{"compound": "Ti2CSi", "space_group": "No. 31", "system": "(100) facet, 6.0 Å film", "method": "GGA-PBE", "average nearest-neighbor distance ⟨dNN⟩ [Å]": 2.108, "geometric slab thickness excluding atomic radii [Å]": 4.722, "shortest interatomic distance d_min [Å]": 1.962}
{"compound": "Mg3Ru2", "space_group": "No. 213", "system": "(001) facet, 5.2 Å film", "method": "DFT-LDA", "density of states within about 0.2 eV of the Fermi energy [states/eV per atom]": 0.556}
{"compound": "TiNb2N3", "space_group": "No. 63", "system": "(010) facet, 22.9 Å film", "method": "r²SCAN", "γ_surf [J/m^2]": 2.22}
{"compound": "ScTaFeCo", "space_group": "No. 99", "system": "(110) facet, 8.7 Å film", "method": "GGA-PBE", "net magnetic moment μ [Bohr magnetons per atom]": 0.04}
{"compound": "In3Ga3P2As4", "space_group": "No. 21", "method": "WC", "remark": "doubtful: it includes the strain energy of another functional's geometry", "formation energy per atom [eV atom⁻¹]": -0.24}
{"compound": "TaW3S8", "space_group": "P-6m2", "system": "Sb substituting for S (site 1 of 4), 12.5% Sb", "method": "DFT-LDA", "density of states within about 0.4 eV of the Fermi energy [states/eV per atom]": 0.298}
{"compound": "Pb2AlGa3O8", "space_group": "No. 1", "method": "SevenNet-l3i5 (machine-learned potential)", "formation energy per atom [eV atom⁻¹]": -1.88}
{"compound": "ordered InTe0.5Se0.5", "system": "slab cut parallel to the (110) plane, about 9 Å thick ({100} on the underlying cubic axes)", "method": "HSE", "remark": "doubtful: this k-mesh is coarse for a metal", "WF [eV]": 4.28}
{"compound": "α-PbO2-type germanium(IV) oxide", "space_group": "No. 60", "system": "(100) facet, 4.4 Å film", "method": "HSE06@PBE", "computed direct band gap [eV]": 3.783, "measured": "bulk GeO2 (rutile, P42/mnm): band gap 4.68 eV"}
{"compound": "ordered AlP0.6As0.4", "space_group": "No. 44", "system": "(100) facet, 7.9 Å film", "method": "HSE06@PBE", "EA [eV]": 3.98}
{"compound": "WTaS3Se", "space_group": "No. 156", "system": "neutral Ta self-interstitial (Ta_i), 24-atom cell, from the pure elements", "method": "GGA-PBE", "remark": "doubtful: it includes the strain energy of another functional's geometry", "formation energy [eV]": -0.35}
{"compound": "BaSn", "space_group": "No. 63", "system": "(100) facet, 8.1 Å film", "method": "GGA-PBE", "γ_surf [J/m^2]": 0.68}
{"compound": "CuHFCl", "space_group": "R3m", "method": "r²SCAN+D3(BJ)-ATM", "computed direct band gap [eV]": 1.466}
{"compound": "InGaSeTe", "space_group": "R3m", "system": "sheet, 2 layers", "method": "r²SCAN+D3(BJ)", "computed direct band gap [eV]": 1.485}
{"compound": "CsCd4P3", "space_group": "No. 166", "system": "(11-20) facet, 6.5 Å film", "method": "PBE+D3(BJ)", "EA [eV]": 3.46}
{"compound": "CdInAlS4", "space_group": "No. 160", "system": "ultrathin sheet, 2 layers", "method": "DFT-LDA", "computed direct band gap [eV]": 0.569}